DFT results

[rev-vdW-DF2] tetragonal WSi2(112) slab with one atom of its terminating Si plane replaced by N, N displaced from the lattice site after relaxation: vertical position of N above the clean surface's outermost atoms = -0.13 Å, off-site relaxation distance of nitrogen = 2.14 Å, shortest d(N–Si) = 1.85 Å, shortest d(N–W) = 1.96 Å, Bader charge of the nitrogen atom = -1.75 e, maximum host-atom displacement = 0.48 Å
[rev-vdW-DF2] subsurface interstitial N under the Si-terminated hexagonal MoSi2(10-11) surface, 1.4 N atoms/nm², most stable site 2.15 to 4.3 Å deep: vertical position of N above the clean surface's outermost atoms = -3.51 Å, shortest d(N–Si) = 1.74 Å, shortest d(N–Mo) = 2.02 Å, Bader charge of the nitrogen atom = -1.93 e
[rev-vdW-DF2] N substituting for one Rh atom at a depth of 4.3 Å in Rh(111), N displaced from the lattice site after relaxation: vertical position of N above the clean surface's outermost atoms = -5.38 Å, off-site relaxation distance of nitrogen = 1.86 Å, shortest d(N–Rh) = 1.98 Å, Bader charge of the nitrogen atom = -0.77 e, maximum host-atom displacement = 0.10 Å
[rev-vdW-DF2] single N-for-Si substitution 2.5 Å under the mixed Ni–Si termination of NiSi(111), lattice parameters b < a < c (remark: metastable, as the impurity lies lower away from the site): vertical position of N above the clean surface's outermost atoms = -2.44 Å, off-site relaxation distance of nitrogen = 0.78 Å, shortest d(N–Si) = 1.90 Å, shortest d(N–Ni) = 1.94 Å, Bader charge of the nitrogen atom = -1.53 e, maximum host-atom displacement = 0.60 Å